Calculations on the yttrium bismuth arsenide Y5Bi4As in I4/mmm, #139 with r²SCAN+rVV10 yield a CIELAB lightness L* of 70, an a* value of -1, a CIELAB b* (+ yellow, − blue) of 1 and a chroma C* of 2. With DFT (r2SCAN), we obtain for MgZr2Fe in P4/mmm a net magnetization of 0.047 T and a spin polarization ratio at the Fermi level of 0.0 %. With DFT (r2SCAN), we obtain for the chromium sulfide Cr3S4 in Fd-3m, #227 a 3d-projected local density of states at the Fermi level per eV per chromium atom of 0.48 and a 3p-projected local density of states at the Fermi level per eV per sulfur atom of 0.19. Calculations on the Zr-Nb-Ir compound ZrNbIr6 in P4/mmm, #123 with DFT (r2SCAN) yield a per-atom electron population of the occupied Zr(4d) states of 3.1, a zirconium 4d band centre (filled states only, Fermi level at zero) of -3.37 eV, a per-atom electron population of the occupied Nb(4d) states of 4.1, a niobium 4d band centre (filled states only, Fermi level at zero) of -3.56 eV, a per-atom electron population of the occupied Ir(5d) states of 7.9 and an iridium 5d band centre (filled states only, Fermi level at zero) of -3.28 eV.